DFT results

HSE06 predicts that Al4InCuSe8 (space group C2) has an ε∞ of 5.92, an index of refraction (n) of 2.43, a birefringence of 0.014, a R (below Eg) of 0.174 and a high-frequency polarizability α∞ of 51.4 Å³ per formula unit.